Computed values

formula  method  shortest O–Mo bond length between adsorbate and surface [angstrom]  shortest C–Mo bond length between adsorbate and surface [angstrom]  d_O–C of the adsorbed species [angstrom]
Mo(110) with adsorbed CO2  rev-vdW-DF2  2.16  2.10  1.36